| formula | space group | case | theory | ionization potential [eV] |
|---|---|---|---|---|
| Ac₂SiBr₂ | P3̄m1 | atomically thin sheet, 3 layers | rev-vdW-DF2 | 4.79 |